First-principles data

With optPBE-vdW, we obtain for tetragonal ZnCo<sub>2</sub>Si (space group P4/mmm, tetragonal) (remark: doubtful: it includes the strain energy of another functional's geometry) a formation energy from the elements of -0.28 eV atom⁻¹.

Calculations on the (100) monoclinic Si<sub>2</sub>CGe surface (space group C2, monoclinic) (17.2 Å thick film) with rMS-RPBEl (remark: doubtful: it includes the strain energy of another functional's geometry) yield a specific surface energy of 1.03 J m⁻².

With r²SCAN, we obtain for a Ge-for-Al substitution in cubic AlPt<sub>3</sub> (site fraction 1/8) a density of states within about 0.4 eV of the Fermi energy of 0.553 states/eV per atom.

Calculations on neutral interstitial Au in orthorhombic Zn<sub>2</sub>AuMg<sub>5</sub> (space group Fmmm, orthorhombic) (32-atom cell, chemical potentials of the pure elements) with PET-MAD-S 1.6 (machine-learned potential) yield a formation energy of 0.07 eV.

With mBEEF, we obtain for the (001) tetragonal Ti<sub>6</sub>CN<sub>2</sub> surface (space group P4<sub>2</sub>/mnm, tetragonal) (4.6 Å thick film) a vacuum work function of 3.23 eV.

Calculations on a (001)-oriented film of Mo<sub>2</sub>Ta<sub>5</sub> (roughly 14 Å in thickness, a {310} face of the cubic parent, outermost tantalum substituted with hafnium) with r²SCAN yield a vacuum work function of 3.40 eV.

With r2SCAN+D4, we obtain for monoclinic ordered Al<sub>0.5</sub>In<sub>0.25</sub>Ga<sub>0.25</sub>Te<sub>0.5</sub>Se<sub>0.5</sub> (space group Pm, monoclinic) (remark: doubtful: it includes the strain energy of another functional's geometry) a mixing enthalpy with respect to R3m In<sub>3</sub>GaTe<sub>2</sub>Se<sub>2</sub> and R3m Al<sub>3</sub>GaTe<sub>2</sub>Se<sub>2</sub> of -11.03 meV/atom.

Calculations on a Pt-for-Ga substitution (3-fold site) in tetragonal Ga<sub>3</sub>Fe (space group P4<sub>2</sub>/mnm, tetragonal) (x_Pt = 8.33%) with PBEsol (remark: doubtful: the moment doesn't fit the electron count, so bands are partly filled on this k-mesh) yield a calculated energy gap between occupied and unoccupied states of 0.000 eV.

With r2SCAN+D3(BJ), we obtain for a Ge-for-As substitution in monoclinic AsOF (space group P2<sub>1</sub>/c, monoclinic) (site fraction 1/8) a cell spin magnetic moment of 1 μ_B and a largest on-site spin moment of 0.166 μ_B.

With PBEsol+DMFT, we obtain for rhombohedral AuCo<sub>2</sub>Sc<sub>4</sub> (space group R-3m, rhombohedral) a max. long-lived d moment (PM state) of 0.082 μ_B, a largest equal-time local magnetic moment of any d shell of 1.409 μ_B and a mass enhancement m*/m of 1.086.

With PET-MAD-S 1.6 (machine-learned potential), we obtain for tetragonal ordered InAs<sub>0.5</sub>Sb<sub>0.5</sub> (space group P4/nmm, tetragonal) an average volume per atom of 26.0 Å3/atom.

Calculations on the (10-10) surface of Sc3Pt4In (space group R-3m) (5.3 Å film) with r2SCAN+SOC yield a density of states within about 0.2 eV of the Fermi energy of 0.538 states/eV per atom.

Calculations on the (010) monoclinic NiPt<sub>3</sub>W surface (space group C2/c, monoclinic) (13.7 Å thick film) with r²SCAN yield a density of states within about 0.2 eV of the Fermi energy of 0.848 states/eV per atom.

With HSE06, we obtain for the (10-10) surface of Cs2InBiI6 (space group R-3) (10.2 Å film) a calculated minimum direct band gap of 1.639 eV.

With r²SCAN, we obtain for the (10-10) trigonal Al<sub>2</sub>MoTi<sub>3</sub> surface (space group P-3m1, trigonal) (11.6 Å thick film) a specific surface energy of 2.42 J m⁻².

Calculations on a Si-for-Ge substitution (site 1 of 3) in monoclinic Nb<sub>3</sub>Ti<sub>3</sub>Ge<sub>4</sub> (space group C2, monoclinic) (site fraction 1/12) with N12 yield a density of states within about 0.4 eV of the Fermi energy of 0.489 states/eV per atom.